DFT results

## surface reaction CH3CH(ads) + O(ads) → CH2CH(ads) + OH(ads) on Ru(0001)
RPBE//rev-vdW-DF2 results
E_act vs. separately adsorbed reactants: 1.51 eV

## the reaction Mo(CH2CHCH2)Cp(CO)2* + O* → Mo(CH2CCH2)Cp(CO)2* + OH* on Mo(321)
r2SCAN+rVV10//rev-vdW-DF2 results
remark: the same calculation in rev-vdW-DF2 missed its lab check; the barrier may be far too high, as the path may not begin at the reactant's lowest pose; only an estimate, as no saddle converged
E_act vs. separately adsorbed reactants: 1.93 eV

## the reaction HCOOH* + F* → HCOO* + HF* on Ir(111)
rev-vdW-DF2 results
remark: this method missed its lab check; a lower minimum lies just before the saddle; the top lies below the separated reactants or products
E_act vs. separately adsorbed reactants: -0.19 eV

## dehydrogenation of CH3CH2OH* to CH3CH2O* by adsorbed N,N'-dimethylacetamidinate to form the adsorbed amidine on Rh(111), HMe-amd: N,N'-dimethylacetamidine, Me-amd: N,N'-dimethylacetamidinate
RPBE//rev-vdW-DF2 results
E_act vs. separately adsorbed reactants: 0.76 eV